DFT results

optB88-vdW//rev-vdW-DF2 gives the reaction Ru(cymene)(chd)* → Ru(cyclo[C(CH(CH2)(CH3))CHCHC(CH3)CHCH])(chd)* + H* on Ru(10-15) precovered with 5.9 O per nm² (1.69 nm² cell, chd: 1,3-cyclohexadiene, cymene: p-cymene) (remark: the same calculation in rev-vdW-DF2 missed its lab check on clean surfaces' barriers; the layer rearranges into a higher form than its reference, and a lower one may exist; the search may have missed a lower arrangement of the layer; the clean surface was searched harder than the layer) a ΔΔE_TS (covered − clean, each vs. gas phase) of 2.15 eV.